formula; symmetry; system; method; result
monoclinic AlGaInO6Sc; Cm; uniaxial ε_[010] = +1.6%, ε⊥ = 0; GGA-PBEsol; "mean distance to the nearest neighbour 1.873 Å; shortest distance from Ga to its first shell of neighbours 1.835 Å; longest distance from Ga to its first shell of neighbours 1.863 Å"
MgZnO2; Cm; +1.5% shear strain between [100] and [010]; GGA-PBE; "mean distance to the nearest neighbour 1.990 Å; shortest distance from Zn to its first shell of neighbours 1.994 Å; longest distance from Zn to its first shell of neighbours 2.022 Å"